Calculated properties

[r2SCAN ΔSCF on r2SCAN+rVV10 geometries] hydroxylated wurtzite ZnO(0001) (5.6 bridging OH/nm²), surface Zn atom (bonded to 4 O; 1.4 Å below the adsorbate-free surface's top heavy atom) beside the adsorbed product of the step OH* + NH3 → NH2* + H2O, coverage 0.92 per nm² (remark: the slab has an unscreened polarization field; the slab's own field lowers the top's lines by roughly 0.2 eV against the substrate's; the product may have lower forms): core-level Zn 2p3/2 binding-energy shift (relative to the substrate's own line) = 0.70 eV, initial-state part of the Zn 2p3/2 shift (relative to the substrate's own line) = 0.51 eV
[r2SCAN ΔSCF on r2SCAN+rVV10 geometries] bare zinc-blende ZnS(110), surface Zn atom (bonded to 3 S, and to O of the adsorbate; 0.3 Å below the adsorbate-free surface's top heavy atom) beside intact adsorbed EtOH, coverage 0.82 per nm² (remark: its lab check passed, but had no case like this): core-level Zn 2p3/2 binding-energy shift (relative to the substrate's own line) = -0.21 eV, initial-state part of the Zn 2p3/2 shift (relative to the substrate's own line) = -0.58 eV, final-state (screening) part of the Zn 2p3/2 shift (relative to the substrate's own line) = 0.37 eV
[PBEsol ΔSCF on r2SCAN+rVV10 geometries] hydroxylated (010) face of beta-Ga2O3 bearing 5.8 terminal and 5.8 bridging OH groups per square nanometer, Zn atom (in HOZn; bonded to O, and to 3 O of the surface) of the adsorbed product of the step O-ZnEt* + H2O → O-Zn(OH)* + C2H6 (earlier: ZnEt2 binds at O-H and loses Et as C2H6), coverage 0.73 per nm² (remark: not checked against measurements; the product may have lower forms): core-level Zn 2p3/2 binding-energy shift (relative to Zn bonded to 2 C in gaseous ZnEt2) = -1.30 eV
[PBEsol ΔSCF on r2SCAN+rVV10 geometries] Si0.5Ge0.5(100)-(2×1) with the dangling bond of every dimer atom saturated by one H, Zn atom (in CH3Zn; bonded to C, and to Ge of the surface) of reacted ZnMe2 (split into CH3Zn (on Ge) and CH3 (on Si)), coverage 0.82 per nm² (remark: not checked against measurements; one random arrangement of the alloy; other products may be lower): core-level Zn 2p3/2 binding-energy shift (relative to Zn bonded to 2 C in gaseous ZnMe2) = -1.48 eV
[r2SCAN ΔSCF on r2SCAN+rVV10 geometries] bare amorphous Al2O3, Zn atom (in C2H5Zn; bonded to C, and to 2 O of the surface) of reacted ZnEt2 (split into C2H5Zn (on O) and C2H5 (on Al)), coverage 0.90 per nm² (remark: not checked against measurements; one small patch, and a learned potential made the glass; other products may be lower): core-level Zn 2p3/2 binding-energy shift (relative to Zn bonded to 2 C in gaseous ZnEt2) = -0.60 eV, initial-state part of the Zn 2p3/2 shift (relative to Zn bonded to 2 C in gaseous ZnEt2) = 0.05 eV, final-state (screening) part of the Zn 2p3/2 shift (relative to Zn bonded to 2 C in gaseous ZnEt2) = -0.65 eV
[PBEsol ΔSCF on r2SCAN+rVV10 geometries] non-crystalline InGaZnO4 carrying 6.9 OH per nm² of surface, surface Zn atom (bonded to 4 O; 2.6 Å below the adsorbate-free surface's top heavy atom) beside the adsorbed product of the step O-BCl2* + H2O → O-BCl(OH)* + HCl (earlier: BCl3 binds at O-H and loses Cl as HCl), coverage 0.86 per nm² (remark: its lab check passed, but had no case like this; one small patch, and a learned potential made the glass; the surface is metastable, as it has a lower form; the product may have lower forms): core-level Zn 2p3/2 binding-energy shift (relative to the substrate's own line) = 0.21 eV